DFT results

yttrium nitride Y$_{2}$N (R-3m) by r2SCAN+D4 => sliding energy barrier 5.21 meV/Å², interlayer sliding barrier (at the harder gap if there are two) 5.21 meV/Å²
orthorhombic BiSbSe$_{3}$ by r2SCAN+rVV10 => mean atomic volume 28.1 Å^3/atom
niobium chromium silicide Nb$_{4}$CrSi$_{3}$ (I4/mcm) by r2SCAN => elongation of the Wulff shape 1, flatness of the Wulff polyhedron 1.05, Wulff area fraction of the main facet family 33 %, area-weighted mean surface energy from the Wulff construction 2.398 J m⁻², energy of formation of a 5 nm nanocrystal -0.356 eV/atom, Wulff shape sphericity Ψ 0.98
Cs2Se2 (Immm) by r2SCAN+rVV10 => density 3.74 g/cm3, ΔE vs. competing phases 43 meV/atom, cohesion energy 2.88 eV/atom
Nb3Mo3AlSn (R3) by r2SCAN => density 8.74 g/cm3, ΔE vs. competing phases 29 meV/atom, density of states at the Fermi energy 0.49 per eV per atom
strontium cadmium oxide Sr$_{3}$CdO$_{4}$ (Pm-3m) by r2SCAN+rVV10 => magnetic moment 0.00 μB/atom
magnesium zinc germanide MgZnGe (Pnma) by r2SCAN => bulk modulus 72 GPa
magnesium zinc titanium oxide Mg$_{18}$Zn$_{8}$TiO$_{27}$ (R-3m) by r2SCAN => bulk modulus 169 GPa
Mo2Te3Se (P-6m2), neutral Mo vacancy by r2SCAN+rVV10 => net magnetic moment of the vacancy supercell relative to the pristine supercell 1.53 μ_B
Y5Ge2Sb2 (Cmce) by r2SCAN => specific surface energy of the easiest face in its most favourable termination 0.73 J m⁻², work function Φ for the most stable facet and termination 4.11 eV
praseodymium manganese oxide PrMnO$_{4}$ (P2$_{1}$/c) by r2SCAN (remark: 4f moments left out; the magnetic order is undecided) => magnetic moment 0.33 μB/atom
strontium lead fluoride Sr$_{3}$PbF$_{8}$ (I4/mmm) by HSE06 => calculated band gap 6.78 eV